With r²SCAN, we obtain for Al4Sb3As [P-43m] a bulk modulus K of 60 GPa.
Calculations on AlB2-type tantalum diboride [P6/mmm, No. 191] with PBEsol yield a density of electronic states g(E) within roughly 0.4 eV on either side of the Fermi level of 0.308 states/eV per atom.
Calculations on the t-zirconium dioxide (100) surface (slab thickness = 14.3 Å) with PBEsol yield an electron affinity of 2.33 eV. When ZrO2 (phase not stated) is measured, the electron affinity is 2.4 eV.
With GFN1-xTB (tight binding), we obtain for the neutral point defect Se_S (site 3 of 3) in trigonal S3SeZr2 [P3m1, No. 156] (supercell size: 24 atoms) (remark: doubtful: it relaxed to a cell whose proportions differ from the given one's by over 8%) a density of electronic states g(E) within roughly 0.4 eV on either side of the Fermi level of 0.596 states/eV per atom.